DFT results

## K₃Sc₂AlSb₃H₃ (R3)
HSE06 results
bulk modulus B: 22 GPa